Computed values

formula, space group, system, theory, result
beta-Ga2O3, C2/m, "Li on Ga's site next to Zn on Ga's site, charge 0, spin 1/2, on the Ga site with 4 O at a mean 1.84 Å and the Ga site with 4 O at a mean 1.84 Å, about C1 symmetry, nucleus: Li with 4 O at 1.85 to 2.11 Å, part of the defect, 1.93 Å from the atom with the most spin", PBEsol on HSE06 geometries, contact hyperfine coupling to the lithium-7 nucleus -2.42 MHz; dipolar HFCC A_dip of ⁷Li (A∥ = A_iso + 2A_dip) 1.97 MHz; ⁷Li quadrupole coupling constant (QCC) 0.25 MHz; integrated spin magnetization in the atom's Voronoi volume -0.002 electrons
GaN (gallium(III) nitride), -, "lithium-on-gallium substitution paired with a manganese-on-gallium substitution (Li_Ga–Mn_Ga), charge 0, spin 1, about Cs symmetry, nucleus: Li with 4 N at 1.98 to 2.27 Å, part of the defect, 3.24 Å from the atom with the most spin", HSE06, contact hyperfine coupling to the lithium-7 nucleus 0.82 MHz; dipolar HFCC A_dip of ⁷Li (A∥ = A_iso + 2A_dip) 0.90 MHz; ⁷Li quadrupole coupling constant (QCC) -0.26 MHz; quadrupolar asymmetry parameter η_Q 0.13; integrated spin magnetization in the atom's Voronoi volume 0.003 electrons